Compound  Space group  Functional  Mean atomic volume [Å³/atom]
Ta-W-Co compound TaWCo$_{6}$  P-6m2  DFT (PBE)  11.8